Computed values

We ran SevenNet-0 (machine-learned potential) on the (1 0 1) face of Hf4NiSn (space group P4/mcc) (4.2-Å-thick slab) and found that its surface formation energy is 1.50 J m⁻².